Calculated properties

Y3Ni4Zn2 intermetallic (space group C2/m) by HSE06 => volume per atom 17.3 A^3/atom
CsSnSbBr6 (space group P312) by r2SCAN => electron effective mass 0.72 m₀